First-principles data

r2SCAN with spin–orbit coupling predicts that holes in defect chalcopyrite zinc indium selenide has a Seebeck coefficient S at T = 900 K and doping concentration 1e+18 cm⁻³ of 699 μV/K, a Seebeck coefficient S at T = 900 K and doping concentration 1e+19 cm⁻³ of 501 μV/K, a Seebeck coefficient S at T = 900 K and doping concentration 1e+20 cm⁻³ of 308 μV/K and a Seebeck coefficient S at T = 900 K and doping concentration 1e+21 cm⁻³ of 142 μV/K. r2SCAN with spin–orbit coupling predicts that mobile electrons in potassium arsenide (P63/mmc, #194) (remark: The undoped crystal's own electrons and holes change the coefficient by 10 μV/K or more up to 10¹⁸ per cm³ at 600 K and up to 10¹⁹ at 900 K, and the second set's often at heavier doping and lower temperature too. Those values hang on the gap, and on giving electrons and holes the same relaxation time. r2SCAN usually makes a gap too narrow. HSE06 gives these bands a gap of 0.71 eV) has a Seebeck coefficient S at T = 900 K and doping concentration 1e+18 cm⁻³ of -232 μV/K, a Seebeck coefficient S at T = 900 K and doping concentration 1e+19 cm⁻³ of -204 μV/K and a Seebeck coefficient S at T = 900 K and doping concentration 1e+20 cm⁻³ of -90 μV/K. HSE06 with spin–orbit coupling predicts that holes in SrThBr6 (Pmma, #51) has a Seebeck coefficient S at T = 900 K and doping concentration 1e+18 cm⁻³ of 714 μV/K, a Seebeck coefficient S at T = 900 K and doping concentration 1e+19 cm⁻³ of 516 μV/K, a Seebeck coefficient S at T = 900 K and doping concentration 1e+20 cm⁻³ of 321 μV/K and a Seebeck coefficient S at T = 900 K and doping concentration 1e+21 cm⁻³ of 141 μV/K. HSE06 with spin–orbit coupling predicts that holes in Ag2CuAsO4 (P1, #1) has a Seebeck coefficient S at T = 900 K and doping concentration 1e+18 cm⁻³ of 201 μV/K, a Seebeck coefficient S at T = 900 K and doping concentration 1e+19 cm⁻³ of 595 μV/K, a Seebeck coefficient S at T = 900 K and doping concentration 1e+20 cm⁻³ of 408 μV/K and a Seebeck coefficient S at T = 900 K and doping concentration 1e+21 cm⁻³ of 213 μV/K. HSE06 with spin–orbit coupling gives holes in silver hexafluorotitanate (P42/mnm, #136) (remark: The holes are so heavy that they may hop rather than move in bands, which the calculation assumes) a Seebeck coefficient S at T = 900 K and doping concentration 1e+18 cm⁻³ of 891 μV/K, a Seebeck coefficient S at T = 900 K and doping concentration 1e+19 cm⁻³ of 692 μV/K, a Seebeck coefficient S at T = 900 K and doping concentration 1e+20 cm⁻³ of 494 μV/K and a Seebeck coefficient S at T = 900 K and doping concentration 1e+21 cm⁻³ of 295 μV/K. r2SCAN with spin–orbit coupling predicts that holes in HgCdTe2 (Cm) (remark: The undoped crystal's own electrons and holes change the coefficient by 10 μV/K or more up to 10¹⁸ per cm³ at 300 K, up to 10¹⁹ at 600 K and up to 10²⁰ at 900 K, and the second set's often at heavier doping and lower temperature too. Those values, of which some even have their sign reversed, hang on the gap, and on giving electrons and holes the same relaxation time. r2SCAN usually makes a gap too narrow. HSE06 gives these bands a gap of 0.45 eV) has a Seebeck coefficient S at T = 900 K and doping concentration 1e+18 cm⁻³ of -89 μV/K, a Seebeck coefficient S at T = 900 K and doping concentration 1e+19 cm⁻³ of 56 μV/K, a Seebeck coefficient S at T = 900 K and doping concentration 1e+20 cm⁻³ of 212 μV/K and a Seebeck coefficient S at T = 900 K and doping concentration 1e+21 cm⁻³ of 78 μV/K. r2SCAN with spin–orbit coupling predicts that holes in MgHgSe2 (Cm, #8) (remark: The undoped crystal's own electrons and holes change the coefficient by 10 μV/K or more up to 10¹⁸ per cm³ at 900 K, and the second set's often at heavier doping and lower temperature too. Those values hang on the gap, and on giving electrons and holes the same relaxation time. r2SCAN usually makes a gap too narrow. HSE06 gives these bands a gap of 1.43 eV) has a Seebeck coefficient S at T = 900 K and doping concentration 1e+18 cm⁻³ of 652 μV/K, a Seebeck coefficient S at T = 900 K and doping concentration 1e+19 cm⁻³ of 500 μV/K, a Seebeck coefficient S at T = 900 K and doping concentration 1e+20 cm⁻³ of 308 μV/K and a Seebeck coefficient S at T = 900 K and doping concentration 1e+21 cm⁻³ of 144 μV/K. r2SCAN with spin–orbit coupling gives mobile electrons in BaSrTiSe4 (P21/m, #11) a Seebeck coefficient S at T = 900 K and doping concentration 1e+18 cm⁻³ of -724 μV/K, a Seebeck coefficient S at T = 900 K and doping concentration 1e+19 cm⁻³ of -526 μV/K, a Seebeck coefficient S at T = 900 K and doping concentration 1e+20 cm⁻³ of -329 μV/K and a Seebeck coefficient S at T = 900 K and doping concentration 1e+21 cm⁻³ of -145 μV/K.